Calculated properties

| Formula | Method | Remark | Result |
|---|---|---|---|
| WSe2(0001)/YTaO4(001) | r²SCAN+rVV10 | - | ideal work of separation 0.33 J/m²; closest atomic contact across the interface 3.07 Å; interface dipole potential step ΔV -0.15 eV |
| P63/mmc Ta3AlC2(0001) on R-3m Sb2Te3(0001) | r²SCAN+rVV10 | this method failed a lab check: work of separation | ideal work of separation 1.82 J/m² |